palladium solute at the Σ7 CSL symmetric tilt boundary (321)[-111] in fcc copper (most stable site, one solute atom per 0.96 nm²) was studied in r²SCAN, where its distance from the Pd solute to the nearest Cu atom equals 2.53 Å, its Bader charge of the Pd solute equals -0.32 e and its V_Vor(Pd solute) equals 13.8 Å3.
Within DD-PBE0 on HSE06 geometries, a vacancy–strontium defect pair (v_O–Sr_Hf) in HZO (HfZrO4) (Pc, #7) (polar orthorhombic phase, Hf and Zr in alternate (001) planes, charge -1, spin 1/2, on the O site with 2 Hf and 1 Zr at a mean 2.11 Å, about C1 symmetry, nucleus: Sr with 7 O at 2.33 to 2.89 Å, part of the defect, 3.67 Å from the atom with the most spin) is found to have a local spin population from Voronoi analysis of 0.156 electrons.
An O atom (neighbours Ga at 1.88 Å (which has 5 O), In at 2.11 Å (6 O), In at 2.14 Å (6 O), In at 2.43 Å (6 O)) in amorphous In-Ga-O with In:Ga = 1:2 (defect-free, quenched sample 4, 1 eV broadening, energy scale calibrated to ZnO's measured peak) was studied in r2SCAN with half a core hole (remark: such values missed their lab check; a learned potential made the glass), where its oxygen K-edge photoabsorption onset (defined by σ reaching 0.25 Mb) equals 532.52 eV, its O K-edge absorption centroid position in the 528–548 eV window equals 538.80 eV, its O K-edge NEXAFS peak position (1st of 4) equals 535.0 eV, its energy of the 2nd of 4 peaks in the O K-edge XANES equals 537.2 eV, its O K-edge absorption peak energy (3rd of 4 peaks) equals 539.9 eV and its O K-edge XANES peak energy (peak 4 of 4) equals 542.1 eV.
the RhCl2/RhAl(110) adsorption system (Al/Rh-terminated, 6.9 Al(CH3)/nm² preadsorbed) (1.01 nm² cell) was studied in rev-vdW-DF2 (remark: an adsorbed state may be short-lived; only a state on top of the layer, and a chemisorbed one may have been missed), where its sum of net atomic Bader charges over the adsorbate equals -0.41 e, its ΔΦ (after minus before adsorption) equals 2.02 eV and its highest adsorbate normal-mode frequency (harmonic approximation) equals 350 cm⁻¹.
Within GGA-PBEsol, Sb diffusion along the Σ11 (113)[1-10] symmetric tilt grain boundary in fcc Rh (remark: the same calculation in r2SCAN missed its lab check) is found to have an activation energy for migration of the Sb–vacancy pair on Rh sites along [1-10] of 1.32 eV and an activation energy for migration of the Sb–vacancy pair on Rh sites along [33-2] of 2.24 eV.
Within LAK on r2SCAN geometries, a Ga atom (neighbours O at 1.80, 1.83, 1.84 and 2.00 Å; nearest metal Ga at 2.77 Å; 2.45 Å from the defect) at an O vacancy (charge +2; the missing O was bonded to 1 In and 2 Ga; nearest metals In at 2.2 Å, Ga at 2.4 Å, Ga at 2.8 Å, In at 2.9 Å and In at 3.4 Å) in amorphous In-Ga-O with In:Ga = 1:1 (remark: such values missed their lab check; a learned potential made the glass; includes a lasting rearrangement of the glass) is found to have a NQCC C_Q for Ga-71 of 35.2 MHz and an electric-field-gradient (EFG) asymmetry η of 0.20.
A gallium–boron defect pair (Ga_As–B_Ga) in gallium arsenide (GaAs) (charge +1, spin 1/2, about Cs symmetry, nucleus: Ga with 4 As at 2.45 to 2.47 Å, 6.24 Å from the atom with the most spin, mean of 2 alike) was studied in HSE (remark: probably depends on the cell's size; the isotropic part lacks core polarization), where its ⁶⁹Ga principal hyperfine coupling constant (smallest in magnitude) equals 7.79 MHz, its ⁶⁹Ga principal hyperfine coupling constant (second largest in magnitude) equals 8.59 MHz and its ⁶⁹Ga A-tensor eigenvalue of largest magnitude equals 27.3 MHz.
Within HISS, a mercury substitutional on magnesium in magnesium oxide (MgO) (net spin 0 μB at charge 0 and 1 μB at charge -1) (remark: such values missed their lab check) is found to have a luminescence band width at 0 K for capture of a hole by the defect with charge -1 of 0.76 eV.
Within GGA-PBEsol, a 2-atom Re cluster on monolayer h-BN (unreacted with the surface) (remark: the same calculation in r2SCAN+rVV10 missed its lab check; the flat form may be barely stable, or a saddle) is found to have an energy change on going from the flat-lying to the heaped or upright form of -0.36 eV.
Within r²SCAN, W substituting for Al at the Al3Sc(111)/N-terminated TiN(111) coincidence interface (one solute atom per 0.87 nm², matched at 1:4 surface cells, rotated by 0°, TiN strained by -3.4% and -3.4%) (remark: this method missed its lab check; an idealized interface, with no sites tried inside the TiN; a lower, rearranged form isn't counted; the conductor would break within itself first) is found to have a Rice-Wang strengthening energy per solute atom (positive = strengthening, negative = embrittling), solute remaining on the Al3Sc surface of 0.24 eV and a change in work of separation per unit area, solute on the Al3Sc fracture surface of 0.04 J m⁻².
A Zn atom (bonded to 4 O; 2.40 Å from the defect) at interstitial H (charge -1; as a hydroxyl; nearest metals Zn at 2.3 Å, Zn at 2.3 Å, Ga at 2.4 Å, Zn at 2.4 Å and Zn at 2.6 Å) in amorphous Ga-Zn-O with Ga:Zn = 1:5 was studied in r²SCAN (remark: such values missed their lab check; a learned potential made the glass; it may ionize in a larger cell; metals trap two of the electrons, and in HSE06 such forms are almost never as stable as charge +1), where its ⁶⁷Zn quadrupole coupling C_Q (eQV_zz/h) equals 15.4 MHz and its electric-field-gradient (EFG) asymmetry η equals 0.71.
gaseous CuCl(CNMe) (name: chloro(methyl isocyanide)copper) was studied in binary-encounter-Bethe (BEB) theory on G0W0 levels//ωB97X-D3(BJ) (remark: not checked against measurements), where its total electron ionization cross section at 10 eV equals 0.185 Å², its total electron ionization cross section at 12 eV equals 0.889 Å², its total electron ionization cross section at 15 eV equals 2.11 Å², its total electron ionization cross section at 20 eV equals 4.38 Å², its total electron ionization cross section at 30 eV equals 8.12 Å² and its total electron ionization cross section at 50 eV equals 11.7 Å².